Crystal  Space group  Case  Method  Remark  Result  lab value
Sc₃Ga₂AlN₆  Cm  S_{N} center (site 4 of 6), 1 out of 18  HSEsol  doubtful: the moment doesn't fit the electron count, so bands are partly filled on this k-mesh  theoretical max. energy gap near EF 2.431 eV; theoretical occupied-unoccupied gap 0.000 eV; net spin magnetization integrated over the cell 0.750 μB; maximum atom-resolved spin moment 0.084 μB  -
WMoS4  Cmmm  -  PET-MAD-S 1.6 (machine-learned potential)  -  volume per atom 18.1 Å³/atom  -
InGaSe₂  P6₃mc  2D sheet, 4L  r2SCAN+rVV10  doubtful  E_vac − E_VBM 5.17 eV  -
SnSi₂Ge₃  P3m1  Bi_{Ge} center (next to 1 Si and 3 Sn), 1 out of 12  PBE  -  lattice parameter a 4.132 angstrom; lattice constant c 10.24 angstrom; doped-site bond distance d_avg, averaged over the 4 nearest neighbours 2.806 angstrom; atomic volume change ΔΩ/Ω0 3.246 %  -
ZnO  F4̄3m  -  HSE06  -  theoretical band gap 2.38 eV  band gap = 3.27 eV (zinc blende)
Sn₂Si₄C₅Ge  Cm  neutral Cᵢ center, vs. pure elements, 36 atoms/cell  r2SCAN  -  E_form 3.72 eV  -
TaNbAsP  Pc  -  PET-MAD-S 1.6+D3(BJ) (machine-learned potential)  -  compression modulus 171 GPa  -
Ga  Cmce  Al_{Ga} center, 1 out of 32  PBEsol  -  lattice parameter a 4.498 angstrom; b 7.661 angstrom; lattice constant c 4.507 angstrom; doped-site bond distance d_avg, averaged over the 7 nearest neighbours 2.691 angstrom; atomic volume change ΔΩ/Ω0 0.033 %  -